First-principles data

KIn₂TaSe₄ [I4̄2m] by r2SCAN+D3(BJ) => energy of formation -0.81 eV per atom
CoNi₂Cd₃ [P4/mmm] by LDA (remark: doubtful: it includes the strain energy of another functional's geometry) => energy of formation 0.14 eV per atom